{"compound": "HfNbPd", "space_group": "#129", "method": "MACE-MPA-0 (machine-learned potential)", "lowest optical phonon at the zone centre (negative if imaginary) [cm⁻¹]": 62.20}
{"compound": "Pb4SnSe2Te3", "space_group": "Cm", "method": "r²SCAN", "energy of formation [eV per atom]": -0.5}
{"compound": "MgY8S4", "space_group": "I4/m", "method": "PET-OMAD-S (machine-learned potential)", "lowest optical phonon at the zone centre (negative if imaginary) [cm⁻¹]": -265.0}
{"compound": "Cu₄Si₂SeS₅", "space_group": "#8", "method": "GGA-PBEsol", "mean electron mass [electron masses]": 0.48}
{"compound": "In₂Ga₂P₃As", "space_group": "#6", "system": "neutral Ga antisite on the P site (site 3 of 6), 32-atom supercell", "method": "GGA-PBEsol", "remark": "doubtful", "net spin moment of the cell [μB]": 0.099}
{"compound": "CuAg3Zn2Si2S8", "space_group": "C2", "method": "HSE", "energy of mixing from Cu2ZnSiS4 and Ag2ZnSiS4 in the I-4 structure [meV/atom]": 3.857}
{"compound": "SrPd2Bi", "space_group": "R-3m", "system": "P substituting for Bi, 1 in 8", "method": "MS1", "remark": "doubtful", "density of states within about 0.4 eV of the Fermi level [states/eV per atom]": 0.453}
{"compound": "Ga₂Al₃P₅", "space_group": "#119", "system": "Ge atom occupying a P lattice site (site 1 of 3), 1 out of 25", "method": "r²SCAN", "substitution energy [eV]": 2.5}